Computed values

compound, symmetry, system, functional, density of states within about 0.2 eV of the Fermi energy [states/eV per atom]
InP3Sb4, Cm, on the lattice of InB3Sb4, DFT-HSE06, 0.369